## sp²-bonded a-BN with one extra In atom, charge +3, Fermi level at mid-gap, mean over cells' lowest sites
HSE06 on r2SCAN geometries results
remark: not checked against measurements; the glass is a bond-switching model; the glass settled further in some cells; charge or spin leaves the guest in some cells; an electronic state is unsure; this method may prefer other sites
solution energy with a gas-phase In atom as reference: 2.06 eV

## an extra La atom in hydrogenated amorphous silicon, with 10% H, charge +1, Fermi level at mid-gap, mean over cells' lowest sites
r2SCAN+rVV10 on r2SCAN geometries results
remark: not checked against measurements; a learned potential made the glass; the glass settled further in some cells
solution energy relative to bulk La: -2.23 eV
solution energy with a gas-phase La atom as reference: -6.44 eV

## TaC (tantalum carbide) (Fm-3m), Ti-for-Ta substitution, rich limits set by the pure elements or spontaneous vacancies, ignoring other compounds
DFT (r2SCAN) results
remark: not checked against measurements
solution energy of Ti under Ta-rich conditions, relative to bulk Ti: -1.94 eV
solution energy of Ti under C-rich conditions, relative to bulk Ti: -2.57 eV

## NiAl (Pm-3m), Sn on Al's site, rich limits set by the pure elements or spontaneous vacancies, ignoring other compounds
RPBE on r2SCAN geometries results
remark: not checked against measurements
solution energy of Sn under Ni-rich conditions, relative to bulk Sn: 0.28 eV
solution energy of Sn under Al-rich conditions, relative to bulk Sn: 1.32 eV

## amorphous InGaZnO4, one H2O molecule, at one cell's lowest site, centred 2.33 Å from the nearest atom of the undisturbed glass, closest contact H to O 1.48 Å
PBE0-D3(BJ) on r2SCAN+rVV10 geometries results
remark: not checked against measurements; a learned potential made the glass; bonds of the glass change; for the intact gas, which may also react with the glass
solution energy E<sub>sol</sub> (gas-phase reference, negative = bound): -1.08 eV

## an extra Ag atom in amorphous Ta2N, relaxed from the largest voids, mean over sites
DFT (r2SCAN) results
remark: not checked against measurements; a learned potential made the glass
solution energy relative to bulk Ag: 1.22 eV

## Na_i in amorphous Nb<sub>2</sub>O<sub>5</sub>, charge +1, Fermi level at mid-gap, mean over cells' lowest sites
r2SCAN+rVV10 on r2SCAN geometries results
remark: not checked against measurements; a learned potential made the glass
solution energy relative to bulk Na: -3.67 eV
solution energy with a gas-phase Na atom as reference: -4.80 eV

## organosilicate glass (SiCOH) with CH2 as a quarter of its bridges (modelled as Si32C16O48H32), one Ar atom, at one cell's lowest site, centred 2.85 Å from the nearest atom of the undisturbed glass, closest contact Ar to H 2.88 Å
rev-vdW-DF2 on r2SCAN+rVV10 geometries results
remark: not checked against measurements; the glass is a bond-switching model
solution energy E<sub>sol</sub> (gas-phase reference, negative = bound): -0.20 eV

## Mo_i in amorphous Ta<sub>4</sub>N, relaxed from the largest voids, mean over sites
DFT (r2SCAN) results
remark: not checked against measurements; a learned potential made the glass
solution energy relative to bulk Mo: 0.44 eV

## RuAl (ruthenium aluminide) (Pm-3m), S bound to the Al vacancy, S next to 8 Ru and 6 Al, including the vacancy's formation, S taken from H2S with release of H2, removed Al referred to the pure element
PBEsol on rescaled r2SCAN geometries results
remark: not checked against measurements
solution energy without ZPE correction: 1.16 eV
E<sub>sol</sub> incl. r2SCAN ZPE: 1.06 eV

## Ru_i in amorphous La<sub>2</sub>Si<sub>2</sub>O<sub>7</sub>, charge +1, Fermi level at mid-gap, mean over cells' lowest sites
PBEsol on r2SCAN geometries results
remark: not checked against measurements; a learned potential made the glass
solution energy relative to bulk Ru: 3.32 eV
solution energy with a gas-phase Ru atom as reference: -4.45 eV

## Cu (copper) (Fm-3m), N–vacancy complex, N next to 5 Cu, including the vacancy's formation, N taken from N2 gas
PBEsol on rescaled r2SCAN geometries results
remark: not checked against measurements
solution energy without ZPE correction: 2.74 eV
E<sub>sol</sub> incl. r2SCAN ZPE: 2.75 eV

## TiAl (titanium aluminide) (P4/mmm), interstitial C, most stable site, C next to 2 Al and 4 Ti, C taken from diamond
r2SCAN+rVV10 on rescaled r2SCAN geometries results
remark: not checked against measurements; run without spin, though r2SCAN would give the crystal moments
solution energy without ZPE correction: -0.77 eV

## Na_i in amorphous MgAl<sub>2</sub>O<sub>4</sub>, charge +1, Fermi level at mid-gap, mean over cells' lowest sites
HSE06 on r2SCAN geometries results
remark: not checked against measurements; a learned potential made the glass
solution energy with a gas-phase Na atom as reference: -2.70 eV

## amorphous hydrogenated silicon carbonitride (a-SiCN:H) containing 39 at.% hydrogen (Si<sub>36</sub>N<sub>22</sub>C<sub>28</sub>H<sub>54</sub> model), one H2O molecule, at one cell's lowest site, centred 2.09 Å from the nearest atom of the undisturbed glass, closest contact H to N 1.90 Å
r2SCAN+rVV10 results
remark: not checked against measurements; the glass is a bond-switching model; for the intact gas, which may also react with the glass
solution energy E<sub>sol</sub> (gas-phase reference, negative = bound): -0.61 eV
ZPE correction to E<sub>sol</sub>: 0.10 eV

## TiSi<sub>2</sub> (titanium disilicide) (Fddd), O bound to the Ti vacancy, O next to 2 Si, including the vacancy's formation, O taken from O2 gas, removed Ti referred to the pure element
RPBE on rescaled r2SCAN geometries results
remark: not checked against measurements
solution energy without ZPE correction: 1.76 eV
E<sub>sol</sub> incl. r2SCAN ZPE: 1.79 eV

## TaSi<sub>2</sub> (tantalum disilicide) (P6<sub>2</sub>22), Li-for-Si substitution
RPBE on r2SCAN geometries results
remark: not checked against measurements
Li impurity formation energy, referenced to bulk Li and bulk Si: 0.74 eV

## added Al atom in hydrogenated amorphous silicon carbide with 42% H (SiC:H), charge +1, Fermi level at mid-gap, mean over cells' lowest sites
DFT (r2SCAN) results
remark: not checked against measurements; the glass is a bond-switching model
solution energy relative to bulk Al: 1.60 eV
solution energy with a gas-phase Al atom as reference: -1.99 eV

## amorphous SiO<sub>2</sub> (densified), one He atom, at one cell's lowest site, centred 3.01 Å from the nearest atom of the undisturbed glass, closest contact He to O 3.01 Å
r2SCAN+rVV10 results
remark: not checked against measurements; the glass is a bond-switching model
solution energy E<sub>sol</sub> (gas-phase reference, negative = bound): -0.05 eV
ZPE correction to E<sub>sol</sub>: 0.02 eV

## Pt (platinum) (Fm-3m), F–vacancy complex, F next to 12 Pt, including the vacancy's formation, F taken from F2 gas
PBEsol on rescaled r2SCAN geometries results
remark: not checked against measurements; run without spin, though r2SCAN would give the crystal moments
solution energy without ZPE correction: 0.61 eV
E<sub>sol</sub> incl. r2SCAN ZPE: 0.60 eV

## Pd2Si (P-62m), N trapped at a vacancy of Pd, the lowest of the inequivalent Pd sites, N next to 2 Si, including the vacancy's formation, N taken from N2 gas, removed Pd referred to the pure element
RPBE on rescaled r2SCAN geometries results
remark: not checked against measurements
solution energy without ZPE correction: 3.17 eV
E<sub>sol</sub> incl. r2SCAN ZPE: 3.18 eV

## Al3Sc (Pm-3m), B trapped at a vacancy of Al, B next to 4 Al and 4 Sc, including the vacancy's formation, B taken from α-rhombohedral B, removed Al referred to the pure element
RPBE on rescaled r2SCAN geometries results
remark: not checked against measurements
solution energy without ZPE correction: 2.22 eV

## amorphous Al2SiO5, one He atom, at one cell's lowest site, centred 2.62 Å from the nearest atom of the undisturbed glass, closest contact He to O 2.64 Å
rev-vdW-DF2 on r2SCAN+rVV10 geometries results
remark: not checked against measurements; a learned potential made the glass
solution energy E<sub>sol</sub> (gas-phase reference, negative = bound): 0.04 eV

## an extra Ir atom in hydrogenated amorphous silicon carbonitride (SiCN:H) with 39% H, charge +1, Fermi level at mid-gap, mean over cells' lowest sites
PBEsol on r2SCAN geometries results
remark: not checked against measurements; the glass is a bond-switching model; the glass settled further in some cells
solution energy relative to bulk Ir: 2.09 eV
solution energy with a gas-phase Ir atom as reference: -6.28 eV